* V₃Sc₂C₅ [C2/m]: PBE bulk modulus K 225 GPa